Calculated properties

Formula, Space group, Case, Method, Remark, Result, experiment
C5 Pb1 Si4, R3m, "V_Si⁰ defect (site 2 of 4), supercell size: 30 atoms, reference: pure elements", PET-OMat-S+D3(BJ) (machine-learned potential), -, formation enthalpy 7.04 eV, -
Na2TaNbO6, R3, "Hf substituting for Ta, 1 in 4", r2SCAN, -, cell spin magnetic moment 1 Bohr magnetons; maximum atom-resolved spin moment 0.115 Bohr magnetons, -
(112̄0) Hg2 Mg3 S4 Se1 surface, R3m, 8.2 Å thick film, HSE06, -, theoretical electronic band gap 2.45 eV, -
In, I4/mmm, -, PBEsol, -, density of states within about 0.2 eV of the Fermi energy 0.440 states/eV per atom; average vF 15.18 10⁵ m/s, -
Bi1 Sb1 Te3, P2₁/m, "sheet, 2L", PBEsol, -, ionisation energy 4.87 eV, -
InYAl2N4, P3m1, "(11-20) surface, 5.1 Å film", PBE, -, ionisation energy 4.16 eV, -
B-Ta₂O₅, -, -, TPSS, -, theoretical maximum gap around the Fermi energy 3.271 eV; theoretical energy gap between occupied and unoccupied states 3.271 eV, Ta2O5 (phase not stated): band gap 4.0 eV (approximate)
(001) epsilon-FeSi surface, P2₁3, 6.6 Å thick film, HSE06, doubtful, work function 4.19 eV, -
(112̄0) Hf1 Zr1 surface, P6̄m2, 6.4 Å thick film, PBE, -, work function 3.13 eV, -
MgInAl10, C2/m, -, BLYP, -, density of states within about 0.4 eV of the Fermi energy 0.389 states/eV per atom, -
Al5 As6 In1, P3̄m1, -, PBE, -, cell parameter a 3.836 Å; cell length c 18.43 Å, -
(001) Fe1 Ni2 surface, I4/mmm, 15.9 Å thick film, MEAM (force field), -, surface energy 2.09 J m⁻², -
HfVSe4, C2/m, "sheet, 1 layer", PBE, doubtful: it includes the strain energy of another functional's geometry, formation energy per atom -0.99 eV per atom, -
(110) Al3 Cu2 In1 surface, Fmm2, 4.3 Å thick film, PET-OMat-S (machine-learned potential), -, surface energy 0.85 J m⁻², -
Al2 La1 O6 Sc1, Imm2, -, PBE, -, formation energy per atom -3.18 eV per atom, -
(100) Ge1 N2 O1 Si1 surface, P2₁, 4.8 Å thick film, SevenNet-l3i5 (machine-learned potential), -, surface energy 1.65 J m⁻², -
Hg1 S2 Zn1, P3m1, -, PBE, -, theoretical smallest direct gap 0.478 eV, -
(111) alpha-Cr surface, -, 6.5 Å thick film, r²SCAN+rVV10, doubtful: it includes the strain energy of another functional's geometry, surface energy 4.17 J m⁻², "Cr (bcc, Im-3m): mean surface energy 2.2 J/m²"
TaNb, Cmmm, -, PET-OMAD-S (machine-learned potential), -, formation energy per atom 0.00 eV per atom, -
orthorhombic LaScO3, Pnma, "neutral Sc vacancy, 40-atom cell, from the pure elements", PET-OMat-S (machine-learned potential), -, formation enthalpy 12.94 eV, -
Cd1 Mg2 S4 Zn1, R3m, "P_S defect (next to 1 Mg and 3 Zn), 1 of 16 replaced", r2SCAN, doubtful, theoretical maximum gap around the Fermi energy 1.681 eV, -
(010) Al6 Mo1 Ti1 surface, C2/m, 5.7 Å thick film, PET-OMAD-S (machine-learned potential), -, surface energy 1.93 J m⁻², -
Heusler LiPd₂Ge, Fm3̄m, "Co_Pd defect, 1 of 16 replaced", PET-OMat-S (machine-learned potential), -, substitution energy 0.96 eV, -
Si-II, -, -, GFN1-xTB (tight binding), "doubtful: the k-mesh, or the interpolation on it, may be too coarse", density of states within about 0.4 eV of the Fermi energy 0.540 states/eV per atom, -